DFT results

We ran r2SCAN+rVV10 on Bi₈AuPd₃ (R-3) and found that its 4d orbital population per Pd atom (occupied states) is 9.3, its centroid of the occupied Pd 4d PDOS (EF = 0) is -3.49 eV, its 5d orbital population per Au atom (occupied states) is 9.6, its centroid of the occupied Au 5d PDOS (EF = 0) is -5.12 eV, its 6s orbital population per Bi atom (occupied states) is 1.8 and its centroid of the occupied Bi 6s PDOS (EF = 0) is -10.99 eV.
When BiPtAs (P2₁3) is calculated with r2SCAN meta-GGA, the 4s orbital population per As atom (occupied states) is 1.7, the centroid of the occupied As 4s PDOS (EF = 0) is -11.12 eV, the 4p orbital population per As atom (occupied states) is 3.5 and the centroid of the occupied As 4p PDOS (EF = 0) is -3.50 eV.
When Co₂AgSe₄ (Fd-3m) is calculated with r2SCAN meta-GGA, the 4d orbital population per Ag atom (occupied states) is 9.7, the centroid of the occupied Ag 4d PDOS (EF = 0) is -4.38 eV, the 3d orbital population per Co atom (occupied states) is 7.7, the centroid of the occupied Co 3d PDOS (EF = 0) is -1.61 eV, the 4p orbital population per Se atom (occupied states) is 4.5 and the centroid of the occupied Se 4p PDOS (EF = 0) is -3.59 eV.
When Y2Ga3Sn (Pmm2) is calculated with r2SCAN meta-GGA, the 4d orbital population per Y atom (occupied states) is 2.1, the centroid of the occupied Y 4d PDOS (EF = 0) is -2.15 eV, the 4s orbital population per Ga atom (occupied states) is 1.0, the centroid of the occupied Ga 4s PDOS (EF = 0) is -7.64 eV, the 4p orbital population per Ga atom (occupied states) is 2.4 and the centroid of the occupied Ga 4p PDOS (EF = 0) is -3.32 eV.
When RuScLaSi₂ (I-4m2) is calculated with r2SCAN meta-GGA, the 5d orbital population per La atom (occupied states) is 2.3, the centroid of the occupied La 5d PDOS (EF = 0) is -2.31 eV, the 4f orbital population per La atom (occupied states) is 0.2, the centroid of the occupied La 4f PDOS (EF = 0) is -1.73 eV, the 3d orbital population per Sc atom (occupied states) is 1.8 and the centroid of the occupied Sc 3d PDOS (EF = 0) is -1.91 eV.
We ran r2SCAN+U on alluaudite-type NaMnFe₂P₃O₁₂ and found that its 2p orbital population per O atom (occupied states) is 5.1 and its occupied O 2p band centre relative to the VBM is -3.83 eV.
We ran r2SCAN meta-GGA on PtKS₂O₉ (P-1) and found that its 2p orbital population per O atom (occupied states) is 4.7 and its centroid of the occupied O 2p PDOS (EF = 0) is -3.80 eV.
When BiSnPd₅ (P4/mmm) is calculated with r2SCAN meta-GGA, the 4d orbital population per Pd atom (occupied states) is 9.4, the centroid of the occupied Pd 4d PDOS (EF = 0) is -3.02 eV, the 5s orbital population per Sn atom (occupied states) is 1.3, the centroid of the occupied Sn 5s PDOS (EF = 0) is -8.35 eV, the 5p orbital population per Sn atom (occupied states) is 2.6 and the centroid of the occupied Sn 5p PDOS (EF = 0) is -3.63 eV.
We ran r2SCAN meta-GGA on PbLi₁₀Si₂O₁₀ (C2/m) and found that its 6s orbital population per Pb atom (occupied states) is 1.6, its occupied Pb 6s band centre relative to the VBM is -5.88 eV, its 6p orbital population per Pb atom (occupied states) is 1.2, its occupied Pb 6p band centre relative to the VBM is -2.48 eV, its 3p orbital population per Si atom (occupied states) is 0.9 and its occupied Si 3p band centre relative to the VBM is -4.10 eV.
When ScZrTiAl (P4/nmm) is calculated with r2SCAN meta-GGA, the 3p orbital population per Al atom (occupied states) is 2.5 and the centroid of the occupied Al 3p PDOS (EF = 0) is -2.24 eV.
When In₃Y₄ (R-3) is calculated with r2SCAN meta-GGA, the 4d orbital population per Y atom (occupied states) is 2.0, the centroid of the occupied Y 4d PDOS (EF = 0) is -1.59 eV, the 5s orbital population per In atom (occupied states) is 1.2, the centroid of the occupied In 5s PDOS (EF = 0) is -5.68 eV, the 5p orbital population per In atom (occupied states) is 2.4 and the centroid of the occupied In 5p PDOS (EF = 0) is -1.77 eV.
We ran r2SCAN meta-GGA on Ru₅Zr₂B₄ (Pbam) and found that its 4d orbital population per Zr atom (occupied states) is 2.9, its centroid of the occupied Zr 4d PDOS (EF = 0) is -3.38 eV, its 4d orbital population per Ru atom (occupied states) is 7.2, its centroid of the occupied Ru 4d PDOS (EF = 0) is -3.52 eV, its 2p orbital population per B atom (occupied states) is 2.4 and its centroid of the occupied B 2p PDOS (EF = 0) is -4.80 eV.